{"compound": "hydroxylated α-quartz SiO2(0001) (9.7 geminal silanols/nm²)", "system": "etch step (*O)2SiF2 + MeOH(g) → (*O)SiF2(OCH3) + *OH (MeOH breaking the Si-O back bond), A_cell = 1.44 nm²", "method": "r²SCAN+rVV10", "change in the cell's outward dipole (with the products adsorbed, from the surface before the step) [e Å]": 0.28}
{"compound": "Si(111):H (1 H per top Si)", "system": "etch step (*Si)GeHCl2 + HCl(g) → *SiH + GeHCl3(g) (HCl breaking the last Ge-Si back bond), A_cell = 1.15 nm²", "method": "r²SCAN+rVV10", "change in the cell's outward dipole (at the transition state, from the surface before the step) [e Å]": -0.25, "Hirshfeld charge of the reacting Si atom (at the transition state) [e]": 0.05, "Hirshfeld charge of the reacting Ge atom (at the transition state) [e]": 0.34, "Hirshfeld charge of the reacting Cl atom (at the transition state) [e]": -0.22, "Hirshfeld charge of the reacting H atom (at the transition state) [e]": -0.03, "change in the cell's outward dipole (after the step, with any gaseous product gone, from the surface before the step) [e Å]": 0.31}
{"compound": "(2×1) Si0.5Ge0.5(100) with one hydrogen atom chemisorbed on each atom of the surface dimers", "system": "etch step (*GeH)(*Si)2SiF + HF(g) → (*Si)2SiF2 + *GeH2 (HF breaking the Si-Ge dimer bond), silicon atom with starting bonds of 1.62 Å to fluorine, 2.35 and 2.36 Å to silicon and 2.46 Å to germanium, losing the 2.46 Å bond, 1.22 nm² simulation cell", "method": "r²SCAN+rVV10", "remark": "one random arrangement of the alloy", "change in the cell's outward dipole (at the transition state, from the surface before the step) [e Å]": 0.08, "Hirshfeld charge of the reacting Ge atom (at the transition state) [e]": -0.01, "Hirshfeld charge of the reacting Si atom (at the transition state) [e]": 0.24, "Hirshfeld charge of the reacting F atom (at the transition state) [e]": -0.09, "Hirshfeld charge of the reacting H atom (at the transition state) [e]": 0.11, "change in the cell's outward dipole (with the products adsorbed, from the surface before the step) [e Å]": -0.01}
{"compound": "clean a-InGaZnO4 slab", "system": "reaction H2O → OH* + H* (dissociative adsorption), A_cell = 1.16 nm²", "method": "r²SCAN+rVV10", "remark": "one patch of a glass that a learned potential made", "change in the cell's outward dipole (with the products adsorbed, from the surface before the step) [e Å]": 0.44}
{"compound": "β-phase Si3N4 (0001) surface functionalized with NH2 at 6.0 groups/nm² and NH at 6.0 groups/nm²", "system": "etch step (*N)ZrF3 + H2O(g) → *NH + ZrF3(OH)(g) (H2O breaking the last Zr-N back bond; once the site has reacted with 2 HF; Zr in place of the reacting Si atom; the site also has a dative bond to *NH2), A_cell = 1.50 nm²", "method": "r²SCAN+rVV10", "change in the cell's outward dipole (after the step, with any gaseous product gone, from the surface before the step) [e Å]": 0.67}
{"compound": "germanium (100) surface in the 2×1 reconstruction with one hydrogen atom at each end of every dimer", "system": "etch step (*Ge)2(*GeH)GeH + HF(g) → (*Ge)2(*GeH)GeF + H2(g) (HF replacing H), A_cell = 1.28 nm²", "method": "r²SCAN+rVV10", "change in the cell's outward dipole (at the transition state, from the surface before the step) [e Å]": -0.05, "Hirshfeld charge of the reacting Ge atom (at the transition state) [e]": 0.17, "Hirshfeld charge of the reacting F atom (at the transition state) [e]": -0.27, "change in the cell's outward dipole (after the step, with any gaseous product gone, from the surface before the step) [e Å]": -0.22}
{"compound": "bare (100) surface of MgO", "system": "etch step *OH + *OH → *O + H2O(g) (H2O forming from OH and a neighbouring OH; once the site has reacted with 2 HF), A_cell = 1.41 nm²", "method": "r²SCAN+rVV10", "remark": "the saddle covers only a later part of the step", "change in the cell's outward dipole (at the transition state, from the surface before the step) [e Å]": 0.08}
{"compound": "(001)-oriented silicon strained +1.5% in plane, with its 2×1 surface capped by hydrogen", "system": "neutral Sn atom on Si's site, A_cell = 2.44 nm²", "method": "r²SCAN+rVV10", "change in the cell's outward dipole (with Sn in the sixth atomic layer, from the slab with Sn in the ninth atomic layer) [e Å]": 0.00}
{"compound": "4H-SiC(0001) surface with each topmost Si atom terminated by one F atom", "system": "etch step (*C)3SiF + H(g) → Si-H-C, with the radical bridging the two atoms whose bond has parted (H• breaking the Si-C back bond, from the C side), A_cell = 0.98 nm²", "method": "r²SCAN+rVV10", "remark": "on the hexagonally stacked one of this polytype's two terraces", "change in the cell's outward dipole (after the step, with any gaseous product gone, from the surface before the step) [e Å]": 0.09}
{"compound": "fluorinated monoclinic ZrO2(-111), with 18.0 F per nm²", "system": "etch step *ZrF4 + HCl(g) → *ZrF4-Cl + H (on 1 O) (HCl splitting its H-Cl bond), at a site with one Zr that starts bonded to O at 1.97, O at 1.99, O at 2.24, F at 2.02, F at 2.07, F at 2.16 and F at 2.36 Å, 1.33 nm² cell", "method": "r²SCAN+rVV10", "remark": "the product is barely a minimum; the surface is metastable, as it has a lower form", "change in the cell's outward dipole (with the products adsorbed, from the surface before the step) [e Å]": 0.00}
{"compound": "chlorinated (0001) face of α-phase Al2O3 with surface densities of 5.1 nm⁻² for terminal Cl and 5.1 nm⁻² for μ-OH", "system": "etch step *AlCl + *O + HF(g) + H2O(g) → *AlCl-F + *O-H + H2O(g) (HF splitting its H-F bond over AlCl and O, with H2O as the proton's relay), A_cell = 1.37 nm²", "method": "r²SCAN+rVV10", "remark": "the saddle covers only a later part of the step", "change in the cell's outward dipole (at the transition state, from the surface before the step) [e Å]": 0.53}
{"compound": "clean InP(110)", "system": "reaction SiH4(g) → SiH3* + H* (dissociative adsorption; SiH3 goes to the P atom and H to the In atom) at two bonded surface atoms (bare In and bare P), 1.47 nm² cell", "method": "r²SCAN+rVV10", "change in the cell's outward dipole (at the transition state, from the surface before the step) [e Å]": -0.09, "change in the cell's outward dipole (with the products adsorbed, from the surface before the step) [e Å]": 0.03}